Task: estimate the vdW-DF-cx result for AgCu<sub>6</sub> (010) [Immm] (5.2 Å film) (remark: doubtful: it includes the strain energy of another functional's geometry).
Answer: surface formation energy 2.06 J/m²

Task: estimate the DFT (PBEsol) result for Ni<sub>8</sub>Cu<sub>3</sub> (100) [C2/m] (7.5 Å film).
Answer: surface formation energy 2.69 J/m²

Q: What does WC give for the (100) Li2RbF3 surface [I4/mmm, tetragonal] (7.7 Å slab) (remark: doubtful: it includes the strain energy of another functional's geometry)?
A: The surface formation energy is 0.40 J/m².

Q: What does HSE06 hybrid DFT give for ScAu<sub>8</sub>Ga<sub>2</sub> (001) [P-1] (14.8 Å film) (remark: doubtful: it includes the strain energy of another functional's geometry)?
A: The surface formation energy is 0.76 J/m².

Task: estimate the PET-OMat-S (machine-learned potential) result for half-Heusler HfRuSb (110) (13.2 Å film).
Answer: surface formation energy 1.26 J/m²

Task: estimate the r2SCAN meta-GGA result for NiAgCu<sub>2</sub> (11-20) [R-3m] (3.9 Å film).
Answer: surface formation energy 1.52 J/m²

Q: What does HSE06 hybrid DFT give for Nb<sub>2</sub>Se (100) [C2/m] (13.9 Å film) (remark: doubtful: it includes the strain energy of another functional's geometry)?
A: The surface formation energy is 0.97 J/m².

Q: What does r²SCAN+D3(BJ) give for LaAuS<sub>2</sub> (010) [C2/m] (4.6 Å film)?
A: The surface formation energy is 0.59 J/m².

Q: What does PET-OMat-S (machine-learned potential) give for K<sub>2</sub>NiO<sub>2</sub> (110) [I4/mmm] (8.3 Å film)?
A: The surface formation energy is 0.20 J/m².

Task: estimate the BEEF-vdW result for TaRh<sub>2</sub>Al (110) [P4/mmm] (10.2 Å film) (remark: doubtful: it includes the strain energy of another functional's geometry).
Answer: surface formation energy 2.36 J/m²

Q: What does HSE06 hybrid DFT give for the (100) surface of Ca2Ni2Zn [Immm] (4.1 Å film) (remark: doubtful: it includes the strain energy of another functional's geometry)?
A: The surface formation energy is 0.85 J/m².

Task: estimate the r2SCAN meta-GGA result for a (11-20) slab of Tl<sub>3</sub>AsSe<sub>3</sub> (thallium arsenic selenide) [R3m] (9.8 Å film).
Answer: surface formation energy 0.24 J/m²

Q: What does HSE06 hybrid DFT give for the (100) surface of Sc2Pt5Zn [Pbam] (5.6 Å film) (remark: doubtful: it includes the strain energy of another functional's geometry)?
A: The surface formation energy is 2.00 J/m².

Task: estimate the r2SCAN meta-GGA result for rutile iridium(IV) oxide (101) (12.9 Å film).
Answer: surface formation energy 2.00 J/m²

Task: estimate the MACE-MPA-0 (machine-learned potential) result for NiAlS<sub>2</sub> (110) [I-42d] (7.3 Å film).
Answer: surface formation energy 0.44 J/m²

Task: estimate the MACE-MPA-0+D3(BJ) (machine-learned potential) result for the (11-20) surface of Cd3ZnS2Te2 [P3m1] (8.5 Å film).
Answer: surface formation energy 0.34 J/m²